{"compound": "lithium bismuthate", "space_group": "R3̄", "method": "SevenNet-0+D3(BJ) (machine-learned potential)", "lowest optical phonon frequency at Γ (imaginary shown as negative) [cm^-1]": 86.72}
{"compound": "TaW2Mo", "space_group": "C2/m", "system": "C2/m order with 67% unlike pairs", "method": "EAM (force field)", "bulk modulus B [GPa]": 265}
{"compound": "La₂PdCuSi₄", "space_group": "Amm2", "method": "PBE", "density of electronic states g(E) within roughly 0.2 eV on either side of the Fermi level [states/eV per atom]": 0.440}
{"compound": "In₆AlSb₇", "space_group": "R3", "method": "SevenNet-l3i5 (machine-learned potential)", "C44 [GPa]": 11.43}
{"compound": "MgZn₂O₃", "space_group": "Imm2", "system": "at p = 15 GPa", "method": "rigid-ion Morse (force field)", "volume [Å3/atom]": 10.8}
{"compound": "GeSiO₄", "space_group": "Cmmm", "method": "r2SCAN", "calculated electronic band gap [eV]": 3.84}
{"compound": "K2SeBr6", "space_group": "Fm-3m", "system": "+2.25% biaxial strain in the (001) plane", "method": "PBEsol", "remark": "doubtful", "reciprocal of the direction-averaged inverse hole effective mass [m0]": 0.955}
{"compound": "Sc₂InAl₃N₆", "space_group": "Cm", "method": "PBEsol", "volume [Å3/atom]": 10.1}
{"compound": "W₃MoTe₈", "space_group": "P6̄m2", "method": "r2SCAN+rVV10", "calculated smallest valence-to-conduction band gap at the same k-point [eV]": 0.978}
{"compound": "InB₇N₈", "space_group": "Amm2", "method": "rev-vdW-DF2", "volume [Å3/atom]": 9.7}
{"compound": "MgGa3", "space_group": "Pm-3m", "method": "r2SCAN", "volume [Å3/atom]": 17.7}
{"compound": "SrBaHf₂O₆", "space_group": "P4/mmm", "method": "PBEsol", "bulk modulus B [GPa]": 174}
{"compound": "RbLaS₂", "space_group": "R3̄m", "method": "PBE", "lowest optical phonon frequency at Γ (imaginary shown as negative) [cm^-1]": 63.58}
{"compound": "Hf4NbN5", "space_group": "R-3m", "method": "r2SCAN", "volume [Å3/atom]": 11.3}
{"compound": "BaCaFeNbO₆", "space_group": "F4̄3m", "method": "HSE06", "remark": "not the ground state", "net spin moment [μ_B/atom]": 0.50}
{"compound": "LiCrNbO₄", "space_group": "P4₃22", "method": "PBEsol", "lattice parameter a [Å]": 6.093, "unit cell dimension c [Å]": 8.044, "crystal density [g/cm³]": 4.801, "average nearest-neighbor distance [Å]": 1.938}
{"compound": "TiSn₃S₈", "system": "nanosheet", "method": "r2SCAN", "average nearest-neighbor distance [Å]": 2.519, "z_max − z_min of the atomic positions [Å]": 2.952, "lattice parameter a [Å]": 3.609, "b-axis lattice constant [Å]": 12.61, "mean Ti-site bond distance (CN = 6) [Å]": 2.470}
{"compound": "manganese(II) sulfide", "space_group": "R3̄m", "method": "PBE", "calculated electronic band gap [eV]": 0.44}
{"compound": "zinc metastannate", "space_group": "C2/m", "system": "ε_[001] = +1.5%, uniaxial", "expt.": "ZnSnO3 (phase not stated): band gap 3.5 eV (1e+20 carriers per cm³)", "method": "LDA", "calculated electronic band gap [eV]": 0.93}
{"compound": "KAgV₃O₇", "space_group": "Fmmm", "method": "PBE+U", "volume [Å3/atom]": 12.5}
{"compound": "TiSiC₂", "space_group": "P3m1", "method": "MACE-MPA-0+D3(BJ) (machine-learned potential)", "C44 [GPa]": 45.06, "Poisson's ratio (Voigt–Reuss–Hill average)": 0.332, "speed of sound (longitudinal, polycrystalline) [km/s]": 8.765, "polycrystalline transverse sound velocity [km/s]": 4.400, "Debye temperature ΘD from the average sound velocity [K]": 648.1}
{"compound": "niobium diselenide", "system": "nanosheet, same cell size and shape as NbS₂", "method": "PBE", "remark": "without LO-TO splitting", "maximum zone-center phonon frequency (no LO-TO splitting) [cm^-1]": 307}
{"compound": "PbSnSe₂", "space_group": "R3̄m", "method": "revTPSS", "calculated electronic band gap [eV]": 0.00}
{"compound": "Cs₂PbGeI₆", "space_group": "Fm3̄m", "method": "PET-OMat-S+D3(BJ) (machine-learned potential)", "speed of sound (longitudinal, polycrystalline) [km/s]": 2.616, "polycrystalline transverse sound velocity [km/s]": 1.426, "Debye temperature ΘD from the average sound velocity [K]": 132.7}